Computed values

crystal & space group & system & theory & remark & result & experimental value \\
\hline
orthorhombic perovskite BiInO$_{3}$ & Pna2$_{1}$, no. 33 & - & DFT-HSE06 & - & E$_{f}$ -1.33 eV/atom & - \\
In$_{5}$Te$_{6}$(0 1 0) slab & C2/m, no. 12 & - & r²SCAN+rVV10 & - & WF 4.50 eV & - \\
LiAgHgI$_{4}$ & I$\bar{4}$, no. 82 & - & DFT-r2SCAN & - & ε$_{∞}$ 4.56 & - \\
B20 CoSi(2 0 1) slab & - & NSP calculation & DFT-r2SCAN & - & WF 4.88 eV & CoSi (P213): work function = 4.87 eV (polycrystal) \\
ordered Mg$_{0.75}$Zn$_{0.25}$O & Pm$\bar{3}$m, no. 221 & - & PBEsol, with the gap widened to HSE06's & - & ε$_{∞}$ (scissor-corrected to the HSE06 gap) 3.3; static dielectric constant with the band gap corrected to the HSE06 value 12.7 & - \\
Ti$_{4}$CO & I4$_{1}$md, no. 109 & - & DFT-r2SCAN & - & Allen-Dynes logarithmic average frequency ω$_{ln}$ calculated with the r2SCAN functional 32.0 meV; λ$_{ep}$⟨(ħω)²⟩ with the r²SCAN functional 428 meV² & - \\
TaPt$_{2}$ & Cmcm, no. 63 & - & G0W0 from r²SCAN & - & inelastic lifetime τ of 2 eV electrons in the G0W0 approximation 9.8 fs; electron IMFP at 2 eV (G0W0) 3.6 nm; electron IMFP at 5 eV (G0W0) 1.59 nm; quasihole lifetime at 2 eV from one-shot GW 9.2 fs; hot-hole inelastic mean free path λ$_{h}$ at 2 eV from one-shot GW 2.3 nm & - \\
Sr$_{2}$Mn$_{2}$O$_{5}$ & Pbam, no. 55 & - & Boltzmann equation in r²SCAN+U & without scattering by spins & lattice thermal conductivity anisotropy κ$_{max}$/κ$_{min}$ at 300 K (r2SCAN+U, BTE) 1.54; r2SCAN+U BTE phonon thermal conductivity κ$_{ph}$ in the direction of poorest heat conduction at 300 K 4.15 W/m-K; average lattice thermal conductivity at 300 K (r2SCAN+U) 5.01 W/m-K & - \\
MgPdAl & Pnma, no. 62 & start: r²SCAN & G0W0 from r²SCAN & - & inelastic lifetime τ of 2 eV electrons in the G0W0 approximation 8.6 fs; electron IMFP at 2 eV (G0W0) 7.1 nm; quasihole lifetime at 2 eV from one-shot GW 7.7 fs; hot-hole inelastic mean free path λ$_{h}$ at 2 eV from one-shot GW 4.2 nm; electron IMFP at 5 eV (G0W0) 2.0 nm & - \\
Nb$_{3}$Sb$_{2}$Te$_{5}$ & I$\bar{4}$3m, no. 217 & - & DFT-HSE06 & - & computed E$_{g}$ 1.25 eV & - \\
Li$_{3}$P & P6$_{3}$/mmc, no. 194 & - & AMSET without the carriers' screening of phonons (r²SCAN's bands fitted to HSE06's, with spin-orbit coupling) & - & electron mobility at 600 K (AMSET) 56 cm²/Vs; AMSET power factor at 600 K and optimal electron doping 8.1 μW/(cm K²); Seebeck coefficient calculated with AMSET at 600 K and an electron concentration of 10¹⁹ cm⁻³ -272 μV K⁻¹; maximum n-type thermoelectric figure of merit at 600 K for an assumed κ$_{L}$ 0.35; AMSET-calculated n-type mobility at 600 K along the axis with the second-highest mobility 48 cm²/Vs; polar optical phonon scattering rate of electrons in the pure crystal at 600 K 105.1 per ps & - \\
Ca$_{2}$Co$_{4}$Ge$_{3}$P & P4mm, no. 99 & - & DFT-PBEsol & - & volume per atom 15.1 Å3/atom & - \\